Calculated properties

Calculations on RbMg4Bi3 (space group P4/mmm) with DFT-LDA yield a heat of formation of -0.39 eV/atom.
Calculations on PbSi7C2 (space group Imm2) with DFT (PBEsol) yield a heat of formation of 0.28 eV/atom.